| formula | theory | volume [A^3/atom] |
|---|---|---|
| LuAP perovskite | DFT (r2SCAN) | 9.9 |